Simulation summary

Formula & Space group & Case & Theory & Remark & Result \\
\hline
AlSeH & P1 & on the lattice of GaSeH & rVV10 & doubtful & lowest optical phonon at the zone centre (negative if imaginary) 39.60 cm⁻¹ \\
scandium indium aluminum nitride (Sc$_{2}$InAlN$_{4}$) & P3m1 & - & DFT-PBEsol & - & lowest optical phonon at the zone centre (negative if imaginary) 83.36 cm⁻¹; mean electronic relative permittivity 6.438; long-wavelength refractive index (mean over directions) 2.537 \\
yttrium cobalt iridium germanide (YCoIrGe$_{2}$) & I$\bar{4}$m2 & - & DFT-r2SCAN & - & lowest optical phonon at the zone centre (negative if imaginary) 118.8 cm⁻¹ \\
tantalum(V) oxide & Cmmm & initial symmetry P2/m & DFT-r2SCAN & - & lowest optical phonon at the zone centre (negative if imaginary) -34.07 cm⁻¹ \\